Calculated properties

- zinc blende RuN(331): r2SCAN meta-GGA E_surf 1.1 J m⁻²
- Mg2Ru2O7(101) in I4122: r2SCAN meta-GGA E_surf 1.1 J m⁻²
- P4Se5(100) in Pna21: r2SCAN+D4 E_surf 0.1 J m⁻²
- orthorhombic LaInO3(121): r2SCAN meta-GGA E_surf 1.2 J m⁻²
- Ca4Mg3H14(11-22) in P-62m: r2SCAN meta-GGA E_surf 0.7 J m⁻²
- Sr2NiZn(0001) in R3m, no spin: r2SCAN+rVV10 E_surf 0.4 J m⁻²
- GeSi7(01-15) in R3m: r2SCAN meta-GGA (remark: may be polar) E_surf 1.5 J m⁻²
- Cs3NaPb4(110) in Cmcm: r2SCAN meta-GGA E_surf 0.2 J m⁻²
- MnAlB(010) in Cmcm: r2SCAN meta-GGA E_surf 1.3 J m⁻²
- LaPt2GaSi(211) in P4/nmm: r2SCAN meta-GGA E_surf 1.3 J m⁻²
- Co4ZnSi3(10-11) in R3: r2SCAN meta-GGA E_surf 2.0 J m⁻²
- CON6 in Pnma, (100) surface: r2SCAN+rVV10 E_surf 0.1 J m⁻²
- Nb4V2Si5 in Ibam, (010) surface: r2SCAN meta-GGA E_surf 2.1 J m⁻²
- YPt2B(21-30) in P6222: r2SCAN meta-GGA E_surf 1.8 J m⁻²
- Cu3PSe4(010) in Pmn21: r2SCAN meta-GGA E_surf 0.2 J m⁻²
- Mn5Ga2Si(114) in I4/mmm: r2SCAN meta-GGA E_surf 1.4 J m⁻²
- V8N(001) in P42/mnm: r2SCAN meta-GGA E_surf 3.1 J m⁻²
- CF4(110) in C2/c: r2SCAN+D4 E_surf 0.1 J m⁻²
- Ti10CoAs5(301) in I422: r2SCAN meta-GGA E_surf 1.9 J m⁻²
- BaGdCuO2(BO3) in P4bm, (113) facet: r2SCAN meta-GGA (remark: may be polar) E_surf 1.1 J m⁻²
- MnFeP2 in Pmc21, (100) surface: r2SCAN meta-GGA E_surf 1.6 J m⁻²
- V2O3(321) in Ia-3: r2SCAN meta-GGA E_surf 1.5 J m⁻²
- chalcopyrite CdSnP2(103): r2SCAN meta-GGA E_surf 0.7 J m⁻²
- LiBaP(10-11) in P63/mmc: r2SCAN meta-GGA E_surf 0.6 J m⁻²